Calculated properties

Nb3ZrN5 (space group Cm) was studied in r2SCAN, where its average volume per atom equals 11.7 Å³/atom.